{"formula": "trigonal IrSe2", "sg": "P-3m1", "xc": "LDA", "density of states at the Fermi level [states/eV per atom]": 0.602, "mean Fermi velocity [10⁵ m/s]": 4.534}
{"formula": "orthorhombic Mg3Mn4O7", "sg": "Immm", "xc": "PBEsol", "longest distance from Mg to its first shell of neighbours [Å]": 2.173}
{"formula": "rhombohedral ordered LiTa0.5Nb0.5O3", "sg": "R3", "xc": "PET-MAD-S 1.6 (machine-learned potential)", "volume [Å³/atom]": 10.5}
{"formula": "CuPt-ordered Ga2AsSb", "sg": "R3m", "case": "-2.25% biaxial strain in the (0001) plane", "xc": "r2SCAN", "density of states within about 0.2 eV of the Fermi level [states/eV per atom]": 0.009, "energy relative to the unstrained cell [meV/atom]": 12.31, "mean in-plane stress, positive in tension [GPa]": -3.445}
{"formula": "monoclinic ordered SnS0.5Te0.5", "sg": "Pm", "case": "at the lattice parameters of Ge2STe", "xc": "r2SCAN+SOC", "density of states within about 0.2 eV of the Fermi level [states/eV per atom]": 0.162}
{"formula": "rhombohedral ScInO3", "sg": "R3c", "case": "(0001)-plane biaxial strain: -2.4%", "xc": "PBE", "calculated band gap [eV]": 3.05}
{"formula": "ScBiGa2O6", "sg": "R3", "xc": "BLYP", "lowest optical phonon at the zone centre (negative if imaginary) [cm⁻¹]": 114.9}
{"formula": "MoReS4", "sg": "P-3m1", "xc": "PBE+D3(BJ)", "density [g/cm³]": 6.695, "mean distance to the nearest neighbour [Å]": 2.395, "lattice constant a [Å]": 3.138, "lattice constant c [Å]": 23.87, "mean distance from the S site to its 3 nearest neighbours [Å]": 2.398}
{"formula": "TaNbAsP", "sg": "Cm", "case": "+1.5% uniaxial strain along [010]", "xc": "PET-OMAD-S (machine-learned potential)", "energy relative to the unstrained cell [meV/atom]": 2.247, "uniaxial stress, positive in tension [GPa]": 2.887}
{"formula": "rhombohedral BaAu4Bi2", "sg": "R-3m", "xc": "r2SCAN", "calculated band gap [eV]": 0.00}
{"formula": "rhombohedral ordered Hg0.6Zn0.4Se0.2Te0.8", "sg": "R3m", "case": "(0001)-plane biaxial strain: -1.5%", "xc": "Stillinger-Weber (force field)", "volume [Å³/atom]": 29.7}
{"formula": "monoclinic Zr4Cr3N7", "sg": "C2/m", "case": "uniaxial strain ε = -1% along [100]", "xc": "PBEsol", "density of states within about 0.4 eV of the Fermi level [states/eV per atom]": 0.350, "spin polarisation near the Fermi level [%]": -0.92, "largest spin moment on one atom [μB]": 2.556, "energy relative to the unstrained cell [meV/atom]": 1.397, "uniaxial stress, positive in tension [GPa]": -4.106}